Calculated properties

Calculations on Pm-3m LuMg(110)/Ima2 Ca2Ga2O5(010) with r²SCAN+rVV10 yield a shortest film–substrate distance of 2.04 angstrom and an interface dipole Δ of 0.351 eV.
Calculations on I4_1/amd GdVO4(100)/Fm-3m Xe(111) with r²SCAN+rVV10 yield a work of separation of 0.198 J/m^2, a shortest film–substrate distance of 3.47 angstrom and an interface dipole Δ of 0.0475 eV.
With HSE06+SOC, we obtain for an InGaP (In fraction 0.3125)/In0.0625Al0.9375As0.5P0.5 heterostructure on a (001) In0.0625Al0.9375As0.5P0.5 substrate a band offset CBM(second layer) − CBM(first layer) of -0.329 eV, a band offset VBM(first layer) − VBM(second layer) of 0.269 eV, a calculated band gap of the first layer of 2.11 eV and a calculated band gap of the second layer of 2.05 eV.
Calculations on P6_3/mmc Zn(0001)/Fm-3m Na2S(110), coincidence cell 2 with r²SCAN+rVV10 yield a shortest film–substrate distance of 2.41 angstrom and an interface dipole Δ of 1.37 eV.
Calculations on the BeTe(001)–RhSi interface with r²SCAN with HSE06 band edges (remark: this method failed a lab check: a barrier's change between two contacts on one III–V crystal; this method failed a lab check: a barrier's change between two nitrides or other such compounds on Si or Ge) yield an n-type Schottky barrier of 2.17 eV and a p-type Schottky barrier of 0.236 eV.
Calculations on a Tl(0001)/zircon-structured HfSiO4(101) stack with r²SCAN+rVV10 (remark: this method failed a lab check: a work of adhesion's change between two substrates) yield a work of separation of 0.730 J/m^2, a work of adhesion (capped at twice the metal surface energy) of 0.730 J/m^2 and a wetting angle θ of 56.2 degrees.
With r²SCAN+rVV10, we obtain for I-43d Cu15Si4(110)/P4/mmm FePd(001) a work of separation of 3.79 J/m^2, a shortest film–substrate distance of 2.45 angstrom and a Φ(film) − Φ(substrate) of -0.0219 eV.
Calculations on a GaAs/AlAsP (P fraction 0.25) heterostructure on a (001) In0.5625Ga0.4375P substrate with HSE06+SOC yield a band offset CBM(second layer) − CBM(first layer) of 0.00532 eV, a band offset VBM(first layer) − VBM(second layer) of 0.659 eV, a calculated band gap of the first layer of 1.21 eV and a calculated band gap of the second layer of 1.88 eV.
With r²SCAN+rVV10, we obtain for the (10-10) surface of Hf3Ta2Ge3 (space group P6_3/mcm) a specific surface energy of 2.26 J/m^2.
With r²SCAN+rVV10, we obtain for a Bi(0001)/antifluorite-structured Li2O(111) stack (remark: this method failed a lab check: a work of adhesion's change between two substrates) a work of separation of 0.290 J/m^2, a work of adhesion (capped at twice the metal surface energy) of 0.289 J/m^2 and a wetting angle θ of 94.0 degrees.
Calculations on Rh(001) on La2SiO5(100) (X1 oxyorthosilicate structure) with r²SCAN+rVV10 with HSE06 band edges yield an n-type Schottky barrier of 2.96 eV.
Calculations on Ti3SnO8 (space group Cmmm) with r2SCAN yield a magnetic moment of 0.00 μ_B/atom.
Calculations on P6_3/mmc Tm(0001)/R-3m PtCoO2(01-12) with r²SCAN+rVV10 yield a work of separation of 4.70 J/m^2, a shortest film–substrate distance of 2.04 angstrom and a Φ(film) − Φ(substrate) of -1.54 eV.
Calculations on P6_3/mmc Hf(10-10) deposited on Pna2_1 CdP2(100), coincidence cell 2 with r²SCAN+rVV10 with HSE06 band edges (remark: this method failed a lab check: a barrier's change between two metals on one substrate) yield an n-type Schottky barrier of 0.767 eV and a p-type Schottky barrier of 1.35 eV.
With r²SCAN+rVV10, we obtain for Pnnm InS(010)/Pm-3m SrZrO3(110), coincidence cell 2 a work of separation of 1.12 J/m^2, a shortest film–substrate distance of 2.09 angstrom and an interface dipole Δ of 1.50 eV.
With r²SCAN+rVV10, we obtain for Im-3m W(111)/P-3m1 CaMg2Sb2(0001) a shortest film–substrate distance of 2.72 angstrom and an interface dipole Δ of 1.24 eV.
Calculations on a Rh(111)/orthorhombic perovskite-structured CaZrO3(001) stack with r²SCAN+rVV10 (remark: this method failed a lab check: a work of adhesion's change between two substrates) yield a work of separation of 1.57 J/m^2, a work of adhesion (capped at twice the metal surface energy) of 1.57 J/m^2 and a wetting angle θ of 114 degrees.
Calculations on Fm-3m YSb(100)/Im-3m W(110), coincidence cell 2 with r²SCAN+rVV10 yield a work of separation of 2.50 J/m^2, a shortest film–substrate distance of 2.70 angstrom and a Φ(film) − Φ(substrate) of -0.880 eV.
With r²SCAN+rVV10, we obtain for Pnma Cr3C2(001)/C2/m Ca3V2O8(100) (remark: this method failed a lab check: work of separation) a work of separation of 1.78 J/m^2.
Calculations on Im-3m W(110)/Im-3m Ta(110) with r²SCAN+rVV10 yield a work of separation of 5.73 J/m^2, a shortest film–substrate distance of 2.60 angstrom and a Φ(film) − Φ(substrate) of 0.0749 eV.
With r²SCAN+rVV10, we obtain for P6/mmm NbB2(10-11)/Imm2 Cu2GeTe3(010) a work of separation of 1.17 J/m^2, a shortest film–substrate distance of 2.06 angstrom and a Φ(film) − Φ(substrate) of -0.241 eV.
Calculations on In0.8125Al0.125Ga0.0625As/In0.6875Al0.25Ga0.0625As0.9375Sb0.0625 on InP(001) with HSE06+SOC yield a band offset CBM(second layer) − CBM(first layer) of 0.141 eV, a band offset VBM(first layer) − VBM(second layer) of -0.0225 eV, a calculated band gap of the first layer of 0.635 eV and a calculated band gap of the second layer of 0.754 eV.
With r²SCAN+rVV10, we obtain for Fm-3m Cu(111)/P2_1/m HfSe3(001) a shortest film–substrate distance of 2.51 angstrom and an interface dipole Δ of 0.00568 eV.
With r²SCAN+D4, we obtain for Bi2TeS2 (space group R3m) a mass density of 6.97 g cm⁻³ and an energy above the convex hull of competing phases of 21 meV atom⁻¹.
With r²SCAN+rVV10 with HSE06 band edges, we obtain for P4_2/nmc HfO2(101) with a Pnma TcP3(100) overlayer a band offset VBM(film) − VBM(substrate) of 4.10 eV and a band offset CBM(film) − CBM(substrate) of -1.25 eV.
Calculations on P3_121 Te(10-10) with a R-3m Cs2O(0001) overlayer with r²SCAN+rVV10 with HSE06 band edges yield a band offset VBM(film) − VBM(substrate) of 0.0262 eV and a band offset CBM(film) − CBM(substrate) of 1.88 eV.
With r²SCAN+rVV10, we obtain for P2_1/c La2Si2O7(011)/Fm-3m MgS(100) a work of separation of 0.615 J/m^2, a shortest film–substrate distance of 2.01 angstrom and an interface dipole Δ of -2.18 eV.
With r²SCAN+rVV10, we obtain for Pmc21 ScAlN2(100) [wurtzite (11-20)] on Pbca ZnAs(010), fit 2 a work of separation of 1.24 J/m^2, a shortest film–substrate distance of 1.92 angstrom and an interface dipole Δ of -1.98 eV.
With r²SCAN+rVV10 with HSE06 band edges, we obtain for 1L-LaOCl/1L-SnSe2 a band offset CBM(top layer) − CBM(bottom layer) of 2.88 eV.
Calculations on P4_2/mnm CrO2(101)/I4/m Ga2Te5(121) with r²SCAN+rVV10 (remark: this method failed a lab check: work of separation) yield a work of separation of 0.735 J/m^2.
Calculations on 1L-PtS2/1L-Mo0.25W0.75S2 with r²SCAN+rVV10 with HSE06 band edges (remark: this method failed a lab check: barrier for holes) yield a band offset VBM(bottom layer) − VBM(top layer) of 0.929 eV.
With r²SCAN+rVV10 with HSE06 band edges, we obtain for R-3c CaCO3(10-14) on R-3c AlF3(0001) a band offset VBM(film) − VBM(substrate) of 4.98 eV and a band offset CBM(film) − CBM(substrate) of 1.36 eV.